First-principles data

| Compound | Symmetry | System | Theory | Remark | Result |
|---|---|---|---|---|---|
| tetragonal antiperovskite Li2HOCl | - | neutral H vacancy defect, supercell of 40 atoms | r2SCAN+D3(BJ) | - | mean outward relaxation of the nearest neighbours around the defect 0.115 Å; maximum host-atom displacement 0.120 Å |
| Ag4SiO4 | P42/n | (001) surface, 4.6 Å film | DFT-r2SCAN | - | CBM depth below vacuum 5.23 eV |
| TaPdNiTe3 | - | nanosheet | HSE03 | - | work function Φ 4.78 eV |
| Y2MnPt3Si4 | P-4m2 | Ni substituting for Mn, 1 in 4 | DFT-HSE06 | doubtful: it includes the strain energy of another functional's geometry | substitution energy E_sub -8.03 eV |
| Y3RhAl3Sn2 | P31m | neutral Al-on-Y antisite, 27-atom cell | DFT-HSE06 | - | mean density of states in a window of roughly ±0.4 eV centred on EF 0.290 states/eV per atom |
| HfZr2S3Te3 | P1, triclinic | nanosheet, 2-layer slab | rVV10 | - | average nearest-neighbor distance ⟨dNN⟩ 2.660 Å; thickness excluding van der Waals radii 10.47 Å; average interlayer distance d 6.532 Å |
| La2Au4InGa3 | P-4m2, tetragonal | neutral La interstitial, supercell of 30 atoms | HISS | - | mean density of states in a window of roughly ±0.4 eV centred on EF 0.350 states/eV per atom |
| SrPd4In | F-43m | K substituting for Sr, 25% K | r2SCAN+D3(BJ)-ATM | doubtful | mean density of states in a window of roughly ±0.4 eV centred on EF 0.436 states/eV per atom |